Q: What does DFT (PBEsol) give for GaInNSb (Pmc21)?
A: The DOS within ~0.2 eV of EF is 0.127 states/eV per atom.

Q: What does DFT (PBEsol) give for GaNi6Si2 (P-62m)?
A: The DOS within ~0.2 eV of EF is 0.562 states/eV per atom.

Task: estimate the LAK result for Ag5CuBi2 (Pm).
Answer: DOS within ~0.2 eV of EF 0.293 states/eV per atom

Task: estimate the DFT (PBEsol) result for NiPtRh2 (P3m1).
Answer: DOS within ~0.2 eV of EF 1.925 states/eV per atom, Fermi-surface average of vF 2.599 10⁵ m/s, spin polarization around the Fermi energy -7.73 % and maximum local spin moment 0.590 Bohr magnetons

Q: What does r2SCAN meta-GGA give for AlGa2NAs2 (P3m1)?
A: The DOS within ~0.2 eV of EF is 0.047 states/eV per atom.

Q: What does DFT-LDA give for IrMg3 (P63/mmc)?
A: The DOS within ~0.2 eV of EF is 0.356 states/eV per atom.

Task: estimate the revPBE+D3(BJ) result for ordered CuS0.5Se0.5 (P3m1).
Answer: DOS within ~0.2 eV of EF 0.813 states/eV per atom and Fermi-surface average of vF 4.074 10⁵ m/s

Task: estimate the DFT (PBEsol) result for TiHf2CN2 (I4mm) ((001) in-plane biaxial strain of -0.5%).
Answer: DOS within ~0.2 eV of EF 0.307 states/eV per atom, total energy per atom referenced to zero strain 1.179 meV per atom and mean biaxial stress (tension positive) -3.395 GPa

Task: estimate the DFT (PBE) result for a free-standing 2D crystal of Mo2TiTaSe8.
Answer: DOS within ~0.2 eV of EF 0.623 states/eV per atom

Task: estimate the DFT (PBE) result for delta-WN (P-6m2).
Answer: DOS within ~0.2 eV of EF 0.520 states/eV per atom and Fermi-surface average of vF 6.963 10⁵ m/s

Task: estimate the DFT (PBE) result for gamma-AlTi.
Answer: DOS within ~0.2 eV of EF 0.902 states/eV per atom and Fermi-surface average of vF 3.699 10⁵ m/s

Task: estimate the DFT (PBEsol) result for Mo4YN5 (P4/mmm) (uniaxial strain ∥ [001]: +1.5%).
Answer: DOS within ~0.2 eV of EF 0.735 states/eV per atom, total energy per atom referenced to zero strain 2.413 meV per atom and axial stress under uniaxial loading (tensile positive) 3.234 GPa